At the r²SCAN level, trigonal HfO₂ (space group P-3m1) shows a density of 8.00 g/cm³, an energy above competing phases of 293 meV/atom and a cohesive energy of 7.52 eV/atom. Experimentally, HfO2 (phase not stated) has a cohesive energy of 7.815 eV per atom (heats of formation). Experimentally, HfO2 (tetragonal, P42/nmc) has a density of 10.1 g/cm³.
At the r2SCAN+rVV10 level, the hexagonal BaZnPb (10-12) surface (space group P6₃/mmc) shows a surface energy of 0.73 J/m2.
At the HSE06, on the structure from r2SCAN+rVV10, of the electrons alone, at long wavelengths level, Lu2TiO5 (space group Cmcm) shows a birefringence in HSE06 of 0.059 and a refractive index in HSE06 of 1.963.
At the r2SCAN+rVV10 level, tetragonal AgCuInGaTe₄ (space group I-4) shows a density of 6.00 g/cm³, an energy above competing phases of 5 meV/atom and a cohesive energy of 3.19 eV/atom.
According to r²SCAN, orthorhombic Sr₂La₂O₅ (space group Cmce) has a theoretical Kane energy of the transition across the least direct gap of 0.11 eV.
At the Boltzmann equation in r2SCAN, with Cd's mass set to 24.3 level, tetragonal Cu₂CdSiSe₄ (space group I-42m) (temperature: 300, mass of: Cd, mass: 24.3) shows a mean lattice thermal conductivity at 300 K by the Boltzmann equation in r2SCAN, with one element's mass changed of 3.65 W/(m K), a lattice thermal conductivity in its best direction at 300 K by the Boltzmann equation in r2SCAN, with one element's mass changed of 3.88 W/(m K), a lattice thermal conductivity in its worst direction at 300 K by the Boltzmann equation in r2SCAN, with one element's mass changed of 3.18 W/(m K), a ratio of the best direction's lattice thermal conductivity to the worst's at 300 K by the Boltzmann equation in r2SCAN, with one element's mass changed of 1.22, a mean lattice thermal conductivity with one isotope of each element at 300 K by the Boltzmann equation in r2SCAN, with one element's mass changed of 3.69 W/(m K) and a mean width of the phonons, as a share of their frequency, at 300 K by the Boltzmann equation in r2SCAN, with one element's mass changed of 2.83 %.
According to r2SCAN+U, with HSE06's ε∞, tetragonal Sr₂NiWO₆ (space group I4/m) has a static permittivity of 19.2. Measurements on Sr(Ni0.5W0.5)O3 (alloy, I4/m) find a static permittivity of 18 (ceramic, at microwave frequency).
At the r2SCAN's bands fitted to HSE06's (with spin-orbit coupling) level, hexagonal KSnSb (space group P6₃mc) (temperature: 600, bands: hse06, doping: 19) shows a band gap of the bands used, in HSE06 with spin-orbit coupling, negative for an overlap of 0.65 eV.
At the r2SCAN, with independent particles level, orthorhombic Ca₃Ga₃Al (space group Imm2) shows a film's extinction coefficient k at 193 nm of 1.87 and a film's refractive index n at 193 nm of 0.96.
According to Boltzmann equation in r2SCAN+U, monoclinic CrVO₄ (space group C2/m) (remark: without scattering by spins) has a ratio of the best direction's lattice thermal conductivity to the worst's at 300 K by the Boltzmann equation in r2SCAN+U of 2.07, a lattice thermal conductivity in its worst direction at 300 K by the Boltzmann equation in r2SCAN+U of 9.29 W/(m K) and a mean lattice thermal conductivity in r2SCAN+U at 300 K of 13.39 W/(m K).
According to an index that was given by hand, hexagonal CrIr₃ (space group P-6m2) (gap: HSE06) (remark: with an index that was given by hand) has a mask's difference in best focus between two pitches of 9.2 nm, a thickness for an optical density of 3 at 193 nm of 46 nm, a contrast of the mask's dense lines of 92.8 %, a film's refractive index n at 193 nm of 1.50 and a film's extinction coefficient k at 193 nm of 2.36.
At the derived from AMSET without the carriers' screening of phonons (r2SCAN's bands fitted to HSE06's, with spin-orbit coupling), and from the phonons' Boltzmann equation (r2SCAN+rVV10) level, defect chalcopyrite HgGa₂Te₄ (space group I-4) shows a peak figure of merit with electrons at 300 K for the calculated lattice of 0.171.
At the GGA-PBEsol level, Cr2GaC MAX phase (space group P63/mmc) shows an energy of formation of -0.20 eV/atom.
According to r2SCAN, averaged at 300 K, over all directions, rhombohedral Sc₂(CN₂)₃ (space group R-3c) has a mean hole mass of 2.48 mₑ.
At the r2SCAN+rVV10 level, the tetragonal Pb₂IClF₂ (112) surface (space group P4mm) shows a surface energy of 0.38 J/m2.
According to r2SCAN, with independent particles, Hg6Tl (space group P4/mmm) has a film's extinction coefficient k at 193 nm of 1.05 and a film's refractive index n at 193 nm of 0.67.